Calculated properties

compound; space group; lab value; functional; result
ThO2; Fm-3m, No. 225; formation enthalpy = -1226.4 kJ/mol (fluorite, 298 K, combustion calorimetry); HSE06; energy of formation -4.0 eV per atom
Cs4GeO4; P-1, No. 2; -; r2SCAN; "density 5.05 g/cm³; energy above competing phases -41 meV/atom; cohesive energy 3.75 eV/atom"